Relaxed structures from a DFT study of Cu on Zn's site at the S core of the 30° Shockley partial in ZnS (F-43m)

They can include metastable forms and reference structures, such as a clean host or a free molecule. Learned potentials proposed many of the starting structures, and made any amorphous part.

The defect in the dipole's cell (CuS288Zn287, charge +1), relaxed in r2SCAN:
576
Lattice="20.4859 -18.6917 0.9476 19.2474 18.6917 -1.1336 0 0 15.2456" pbc="T T T"
Zn 12.669 9.676 -0.461
Zn 25.897 9.762 -0.523
S 12.692 12.035 -0.459
S 25.892 12.077 -0.478
S 21.551 5.834 -0.361
Zn 17.088 6.562 -0.363
Zn 23.728 6.638 -0.421
S 17.092 8.909 -0.397
S 23.711 8.959 -0.438
Zn 19.291 9.701 -0.392
S 19.311 12.039 -0.372
Zn 14.91 12.795 -0.387
Zn 21.511 12.839 -0.4
Zn 21.609 3.507 -0.277
S 21.552 15.173 -0.335
Zn 17.179 15.934 -0.3
S 24.026 -0.4 -0.075
Zn 19.616 0.387 -0.094
Zn 26.153 0.443 -0.104
Cu 13.337 0.47 0.03
S 22.009 -3.5 0.092
Zn 17.573 -2.726 0.093
Zn 24.2 -2.738 0.115
S 15.404 -3.531 0.166
S 28.752 -3.443 0.221
Zn 15.456 -5.844 0.253
Zn 28.738 -5.829 0.308
S 13.27 -6.653 0.361
Zn 30.991 -2.778 0.542
Zn 8.849 -5.857 0.565
S 35.443 -3.548 0.629
Zn 11.036 -2.807 0.58
S 8.834 -3.541 0.663
Zn 4.506 -2.709 0.747
S 4.606 -0.373 0.844
S 31.181 -0.399 0.812
S 37.775 -0.415 0.756
Zn 35.607 0.382 0.804
Zn 2.428 0.411 0.906
Zn 8.887 0.399 0.937
S 35.746 2.711 0.986
Zn 4.824 3.525 1.081
Zn 31.469 3.603 1.117
S 9.272 2.703 1.177
S 31.445 5.898 1.187
Zn 7.112 6.609 1.238
Zn 29.255 0.629 1.319
S 10.979 -0.538 1.377
S 29.254 2.875 1.351
Zn 11.566 3.362 1.426
S 11.547 5.749 1.411
Zn 27.017 6.686 1.36
S 27.007 8.991 1.373
Zn 24.795 12.852 1.438
S 18.234 5.818 1.549
S 24.849 5.859 1.482
Zn 13.757 6.532 1.485
Zn 20.424 6.603 1.541
S 13.771 8.893 1.452
S 20.406 8.935 1.513
Zn 15.978 9.673 1.504
Zn 22.598 9.73 1.473
S 16.004 12.022 1.519
S 22.6 12.057 1.501
Zn 18.212 12.811 1.536
S 16.115 2.696 1.598
S 22.735 2.72 1.638
Zn 18.295 3.484 1.63
Zn 24.883 3.544 1.559
S 18.259 15.151 1.6
Zn 20.467 15.959 1.58
S 20.738 -0.398 1.831
S 27.325 -0.383 1.831
Zn 16.374 0.37 1.826
Zn 22.898 0.396 1.815
S 14.253 -0.452 1.875
S 23.084 -15.947 2.024
S 18.696 -3.509 2.008
S 25.358 -3.486 2.04
Zn 20.877 -2.728 1.987
Zn 18.708 -15.175 2.06
S 18.762 -12.844 2.132
S 25.372 -12.827 2.11
Zn 20.969 -12.052 2.1
S 20.987 -9.717 2.123
Zn 23.192 -8.941 2.124
S 23.186 -6.599 2.092
Zn 18.751 -5.836 2.095
Zn 25.39 -5.84 2.128
Zn 27.566 -2.751 2.089
Zn 14.355 -2.742 2.096
Zn 14.411 -12.043 2.217
S 27.619 -9.727 2.189
Zn 16.589 -8.945 2.174
S 16.562 -6.625 2.158
S 29.849 -6.61 2.232
S 14.391 -9.733 2.256
Zn 29.837 -8.981 2.28
Zn 12.184 -5.98 2.304
S 12.226 -3.689 2.328
Zn 9.965 -8.95 2.401
Zn 32.075 -5.887 2.389
S 9.954 -6.641 2.452
S 32.112 -3.522 2.451
Zn 34.353 -2.774 2.537
S 5.554 -3.517 2.648
Zn 7.746 -2.735 2.578
S 34.485 -0.425 2.7
Zn 32.355 0.427 2.74
Zn 38.878 0.391 2.67
S 1.321 -0.392 2.805
S 7.725 -0.406 2.76
Zn 5.599 0.441 2.803
Zn 34.697 3.523 2.903
S 32.482 2.737 3.006
S 5.908 2.757 3.001
Zn 8.17 3.475 3.082
Zn 30.347 6.674 3.11
S 8.21 5.822 3.155
Zn 28.117 3.64 3.27
S 28.139 5.927 3.254
Zn 10.444 6.547 3.296
S 10.452 8.915 3.252
Zn 12.667 9.672 3.349
Zn 25.898 9.761 3.291
S 25.896 12.076 3.33
S 12.761 2.645 3.393
S 14.9 5.793 3.408
S 21.551 5.835 3.45
Zn 17.102 6.573 3.448
Zn 23.729 6.637 3.391
S 17.093 8.914 3.415
S 23.711 8.958 3.373
Zn 19.293 9.702 3.42
S 12.69 12.031 3.352
S 19.307 12.038 3.439
Zn 14.908 12.793 3.424
Zn 21.506 12.836 3.414
S 11.021 -0.601 3.507
S 26.006 2.748 3.47
Zn 14.964 3.45 3.477
Zn 21.612 3.508 3.535
S 21.537 15.168 3.479
Zn 17.176 15.933 3.513
S 19.44 2.715 3.551
S 24.026 -0.399 3.739
Zn 13.189 0.359 3.732
Zn 19.633 0.39 3.731
Zn 26.154 0.443 3.709
S 17.475 -0.407 3.758
Zn 21.991 -15.164 3.932
S 22.01 -3.5 3.907
Zn 17.596 -2.73 3.919
Zn 24.201 -2.738 3.928
S 19.778 -15.966 3.96
S 22.059 -12.829 4.003
Zn 17.682 -12.055 4.046
Zn 24.274 -12.052 4.016
S 24.301 -9.707 4.034
Zn 19.883 -8.943 4.031
S 19.864 -6.611 4.005
S 26.524 -6.589 4.046
Zn 22.06 -5.837 3.992
S 15.431 -3.54 4.012
S 28.751 -3.443 4.033
S 15.477 -12.849 4.115
S 17.682 -9.728 4.077
Zn 26.515 -8.949 4.086
Zn 15.464 -5.856 4.076
Zn 28.737 -5.83 4.12
Zn 13.297 -8.987 4.187
S 13.288 -6.684 4.212
Zn 11.071 -2.907 4.177
S 11.079 -9.714 4.293
Zn 8.852 -5.855 4.374
S 8.849 -3.536 4.445
S 35.44 -3.549 4.441
Zn 30.991 -2.778 4.354
Zn 4.488 -2.715 4.569
S 31.182 -0.4 4.625
S 37.773 -0.415 4.571
Zn 8.948 0.358 4.616
Zn 35.605 0.382 4.618
S 4.539 -0.382 4.69
Zn 2.381 0.417 4.738
S 35.744 2.712 4.801
Zn 4.812 3.531 4.909
Zn 31.469 3.602 4.93
S 9.33 2.65 4.972
S 31.445 5.897 5.002
Zn 29.256 0.629 5.133
Zn 7.111 6.603 5.056
S 29.254 2.874 5.164
S 11.555 5.746 5.217
Zn 27.019 6.691 5.171
S 27.012 8.996 5.185
Zn 24.803 12.862 5.248
Zn 11.597 3.369 5.265
S 24.852 5.861 5.294
Zn 13.764 6.539 5.303
S 13.771 8.897 5.264
S 20.409 8.936 5.325
Zn 15.979 9.675 5.317
Zn 22.601 9.733 5.285
S 16.003 12.023 5.331
S 22.607 12.061 5.31
Zn 18.211 12.811 5.349
S 16.115 2.701 5.414
Zn 18.302 3.483 5.443
Zn 24.885 3.546 5.371
S 18.236 5.818 5.361
Zn 20.426 6.604 5.354
S 18.255 15.151 5.414
Zn 20.463 15.956 5.397
S 22.736 2.721 5.45
S 27.325 -0.382 5.644
Zn 16.326 0.373 5.629
Zn 22.903 0.398 5.632
S 14.162 -0.421 5.694
S 20.743 -0.399 5.652
S 23.071 -15.943 5.838
S 18.702 -3.51 5.836
Zn 20.883 -2.729 5.806
Zn 18.705 -15.174 5.873
S 18.761 -12.843 5.946
S 25.367 -12.822 5.925
Zn 20.968 -12.052 5.913
S 20.985 -9.716 5.936
Zn 23.191 -8.941 5.937
S 23.186 -6.598 5.905
Zn 18.755 -5.837 5.914
Zn 25.39 -5.84 5.94
S 25.358 -3.485 5.853
Zn 27.566 -2.751 5.901
Zn 14.296 -2.743 5.891
Zn 14.413 -12.048 6.037
S 27.619 -9.732 5.999
Zn 16.591 -8.945 5.993
S 16.566 -6.625 5.985
S 29.849 -6.611 6.043
S 14.396 -9.739 6.088
Zn 29.836 -8.982 6.092
Zn 12.169 -5.883 6.106
S 12.143 -3.581 6.091
Zn 9.97 -8.934 6.211
Zn 32.075 -5.888 6.2
S 9.958 -6.626 6.261
S 32.113 -3.523 6.262
S 5.579 -3.509 6.448
Zn 34.354 -2.775 6.35
Zn 7.782 -2.702 6.383
S 7.823 -0.389 6.502
S 34.487 -0.425 6.514
Zn 38.867 0.392 6.492
S 1.304 -0.396 6.638
Zn 5.683 0.414 6.578
Zn 32.357 0.428 6.554
Zn 34.697 3.525 6.719
S 5.929 2.745 6.799
S 32.483 2.738 6.82
Zn 8.2 3.433 6.885
Zn 30.348 6.684 6.921
S 8.22 5.799 6.955
Zn 28.117 3.644 7.082
S 28.141 5.931 7.066
Zn 10.446 6.544 7.106
S 10.453 8.914 7.061
Zn 25.899 9.765 7.101
S 25.898 12.078 7.139
S 12.767 2.668 7.215
S 14.907 5.801 7.221
Zn 23.729 6.638 7.203
S 17.098 8.92 7.226
S 23.713 8.959 7.184
Zn 12.667 9.674 7.162
Zn 19.298 9.706 7.232
S 12.69 12.033 7.163
Zn 14.909 12.795 7.237
Zn 21.514 12.841 7.223
S 26.007 2.75 7.283
Zn 14.962 3.456 7.302
Zn 21.61 3.507 7.347
S 21.551 5.834 7.262
Zn 17.107 6.578 7.261
S 19.313 12.043 7.25
S 21.554 15.173 7.288
Zn 17.179 15.933 7.329
S 10.931 -0.538 7.376
S 19.437 2.714 7.365
Zn 19.607 0.387 7.536
Zn 26.155 0.444 7.522
S 17.439 -0.401 7.554
S 24.028 -0.399 7.554
Zn 12.993 0.34 7.602
Zn 21.987 -15.163 7.749
S 22.011 -3.5 7.724
Zn 17.568 -2.726 7.727
Zn 24.202 -2.737 7.742
S 19.775 -15.965 7.773
S 22.059 -12.828 7.816
Zn 24.272 -12.048 7.831
S 24.301 -9.705 7.845
Zn 19.884 -8.943 7.846
S 19.866 -6.611 7.823
Zn 22.062 -5.838 7.807
S 15.391 -3.513 7.814
S 28.752 -3.443 7.844
S 15.478 -12.846 7.936
Zn 17.683 -12.054 7.862
S 17.684 -9.728 7.895
Zn 26.516 -8.947 7.895
S 26.525 -6.589 7.856
Zn 15.448 -5.832 7.887
Zn 28.738 -5.83 7.931
Zn 13.288 -8.948 7.996
S 13.265 -6.639 8.012
Zn 11.033 -2.708 8.021
S 11.079 -9.704 8.104
Zn 8.853 -5.836 8.183
Zn 30.991 -2.778 8.165
S 8.845 -3.531 8.258
S 35.442 -3.548 8.254
Zn 4.511 -2.711 8.37
S 31.181 -0.399 8.435
S 37.776 -0.416 8.394
Zn 35.607 0.381 8.434
S 4.586 -0.377 8.479
Zn 9.138 0.331 8.481
Zn 2.419 0.413 8.541
S 35.747 2.709 8.613
Zn 4.828 3.525 8.704
Zn 31.47 3.611 8.742
S 9.33 2.679 8.803
S 31.445 5.906 8.813
Zn 29.257 0.634 8.944
Zn 7.118 6.601 8.851
S 29.255 2.879 8.975
S 11.56 5.766 9.029
Zn 27.018 6.693 8.983
S 27.011 8.998 8.996
Zn 11.582 3.388 9.079
S 24.851 5.861 9.106
Zn 13.768 6.547 9.117
S 13.776 8.905 9.075
S 20.412 8.94 9.136
Zn 15.984 9.681 9.129
Zn 22.604 9.737 9.096
S 16.01 12.028 9.143
S 22.612 12.065 9.121
Zn 24.809 12.869 9.055
S 16.117 2.708 9.229
Zn 24.882 3.546 9.183
S 18.239 5.822 9.173
Zn 20.429 6.607 9.166
Zn 18.218 12.815 9.16
S 18.269 15.155 9.226
Zn 20.481 15.96 9.206
S 22.732 2.72 9.263
Zn 18.302 3.486 9.259
Zn 16.308 0.378 9.444
Zn 22.891 0.397 9.44
S 14.151 -0.402 9.501
S 20.728 -0.398 9.457
S 27.328 -0.381 9.455
S 23.084 -15.944 9.644
S 18.683 -3.505 9.642
Zn 20.868 -2.728 9.615
Zn 18.708 -15.176 9.689
S 25.374 -12.825 9.731
Zn 20.971 -12.053 9.728
S 20.99 -9.719 9.748
Zn 23.194 -8.942 9.75
S 23.19 -6.6 9.717
Zn 18.745 -5.832 9.724
S 25.361 -3.485 9.665
Zn 14.263 -2.716 9.715
Zn 27.568 -2.75 9.713
S 18.765 -12.846 9.758
Zn 14.408 -12.022 9.849
S 27.622 -9.732 9.805
Zn 16.585 -8.933 9.803
S 16.552 -6.612 9.793
Zn 25.392 -5.84 9.751
S 14.383 -9.709 9.901
Zn 29.838 -8.982 9.901
S 29.85 -6.611 9.853
Zn 12.153 -5.844 9.917
S 12.11 -3.549 9.906
Zn 9.967 -8.927 10.021
Zn 32.075 -5.887 10.012
S 9.952 -6.621 10.072
S 32.113 -3.522 10.074
Zn 34.353 -2.775 10.162
Zn 7.793 -2.69 10.182
S 5.588 -3.501 10.26
S 7.857 -0.371 10.308
S 34.483 -0.425 10.326
Zn 38.895 0.389 10.304
Zn 5.714 0.422 10.374
Zn 32.355 0.429 10.364
S 1.341 -0.392 10.451
Zn 34.697 3.526 10.526
S 32.483 2.739 10.63
S 5.931 2.754 10.607
Zn 8.191 3.472 10.682
Zn 30.349 6.692 10.733
S 8.218 5.828 10.765
Zn 28.117 3.648 10.893
S 28.143 5.935 10.877
Zn 10.449 6.554 10.92
S 10.455 8.923 10.873
Zn 25.898 9.766 10.912
S 12.762 2.681 11.022
S 14.908 5.807 11.034
Zn 23.728 6.639 11.015
S 17.1 8.922 11.038
S 23.712 8.96 10.997
Zn 12.67 9.677 10.975
Zn 19.3 9.709 11.043
S 12.693 12.036 10.975
S 25.894 12.079 10.952
Zn 14.911 12.796 11.048
Zn 21.52 12.845 11.034
S 26.008 2.751 11.093
Zn 14.956 3.46 11.117
S 21.55 5.834 11.074
Zn 17.107 6.58 11.073
S 19.319 12.046 11.062
S 21.568 15.178 11.102
Zn 17.182 15.934 11.136
S 19.433 2.715 11.18
Zn 21.606 3.507 11.16
Zn 19.597 0.387 11.347
Zn 26.153 0.445 11.331
S 10.962 -0.515 11.425
S 17.431 -0.398 11.365
S 24.026 -0.399 11.36
Zn 13.031 0.358 11.433
S 22.01 -3.5 11.528
Zn 17.547 -2.722 11.537
Zn 24.201 -2.737 11.55
S 19.787 -15.967 11.584
Zn 22 -15.169 11.558
S 22.065 -12.832 11.627
Zn 24.28 -12.055 11.64
S 19.866 -6.611 11.626
Zn 22.061 -5.837 11.615
S 15.369 -3.506 11.629
S 15.479 -12.846 11.736
Zn 17.684 -12.053 11.669
S 17.686 -9.728 11.697
S 24.305 -9.71 11.657
Zn 19.885 -8.942 11.654
Zn 26.519 -8.95 11.703
S 26.527 -6.59 11.667
Zn 15.436 -5.821 11.698
Zn 28.739 -5.83 11.742
S 28.752 -3.443 11.656
Zn 13.277 -8.908 11.813
S 13.239 -6.592 11.843
Zn 11.023 -2.715 11.85
S 11.078 -9.694 11.916
Zn 8.848 -5.841 11.99
Zn 30.991 -2.777 11.977
S 8.839 -3.536 12.068
S 35.445 -3.547 12.064
Zn 4.528 -2.706 12.182
S 31.179 -0.398 12.246
S 37.778 -0.415 12.196
Zn 35.609 0.382 12.24
S 4.648 -0.371 12.306
Zn 9.091 0.406 12.253
Zn 2.464 0.407 12.36
S 35.748 2.711 12.421
Zn 4.833 3.52 12.516
S 9.308 2.721 12.609
Zn 31.468 3.607 12.551
S 31.445 5.903 12.621
Zn 7.116 6.611 12.664
Zn 29.254 0.632 12.753
S 29.254 2.877 12.785
S 11.556 5.765 12.841
Zn 27.02 6.697 12.794
S 27.015 9.003 12.808
Zn 11.587 3.377 12.899
S 24.853 5.863 12.917
Zn 13.764 6.541 12.932
S 13.775 8.901 12.888
S 20.41 8.939 12.948
Zn 15.982 9.678 12.941
Zn 22.602 9.738 12.907
S 22.614 12.068 12.934
Zn 24.811 12.872 12.869
S 16.102 2.7 13.043
Zn 24.884 3.548 12.993
S 18.234 5.818 12.986
Zn 20.423 6.606 12.978
S 16.009 12.026 12.954
Zn 18.217 12.813 12.97
S 18.266 15.153 13.035
Zn 20.476 15.958 13.012
S 22.735 2.721 13.073
Zn 18.285 3.48 13.073
Zn 22.896 0.397 13.248
S 14.128 -0.398 13.349
S 20.736 -0.399 13.26
S 27.325 -0.382 13.265
Zn 16.276 0.36 13.257
S 18.69 -3.508 13.438
Zn 20.872 -2.729 13.419
S 23.093 -15.948 13.458
Zn 18.71 -15.176 13.495
S 25.377 -12.829 13.546
Zn 20.972 -12.054 13.535
S 23.188 -6.6 13.526
Zn 18.749 -5.834 13.528
S 25.359 -3.486 13.474
Zn 27.567 -2.751 13.523
Zn 14.262 -2.68 13.538
S 18.765 -12.845 13.566
Zn 14.41 -12.036 13.649
S 20.989 -9.718 13.558
S 27.621 -9.725 13.619
Zn 16.59 -8.94 13.606
Zn 23.194 -8.942 13.558
S 16.56 -6.621 13.587
Zn 25.392 -5.841 13.561
S 14.392 -9.725 13.687
Zn 29.839 -8.979 13.714
S 29.851 -6.608 13.666
Zn 9.972 -8.919 13.835
Zn 32.076 -5.885 13.824
Zn 12.135 -5.781 13.763
S 12.068 -3.454 13.814
S 9.951 -6.608 13.888
S 32.113 -3.521 13.885
Zn 34.354 -2.774 13.971
Zn 7.815 -2.719 13.998
S 5.6 -3.493 14.081
S 34.485 -0.424 14.134
Zn 38.888 0.391 14.106
S 1.332 -0.394 14.242
S 7.981 -0.383 14.172
Zn 5.781 0.409 14.216
Zn 32.355 0.428 14.174
Zn 34.697 3.524 14.335
S 5.936 2.744 14.425
S 32.482 2.738 14.439
Zn 8.179 3.493 14.494
Zn 30.347 6.681 14.542
S 8.215 5.84 14.582
Zn 28.116 3.643 14.703
S 28.14 5.93 14.688
Zn 10.451 6.553 14.729
S 10.455 8.922 14.687
S 12.699 2.601 14.835
S 14.893 5.771 14.845
S 26.007 2.749 14.904
Zn 14.888 3.403 14.919
S 19.438 2.714 14.986
S 17.459 -0.405 15.163
S 19.785 -15.966 15.394
Zn 21.998 -15.167 15.365
S 22.063 -12.831 15.437
Zn 24.277 -12.052 15.448
S 19.865 -6.611 15.436
Zn 22.06 -5.837 15.425
S 15.478 -12.847 15.544
Zn 17.683 -12.055 15.478
S 17.684 -9.729 15.507
S 24.303 -9.708 15.468
Zn 19.884 -8.942 15.463
Zn 26.517 -8.948 15.518
S 26.525 -6.589 15.479
Zn 13.29 -8.961 15.6
S 11.078 -9.706 15.724
